wurtzite zinc oxide, Ir(Zn) center, +2 charge state, S = 1/2, symmetry close to Cs
functional: PBEsol on HSE06 geometries
remark: sensitive to the k-mesh
net spin on all the Ir atoms: 0.45 electrons
net spin on all the O atoms: 0.39 electrons
net spin on all the Zn atoms: 0.17 electrons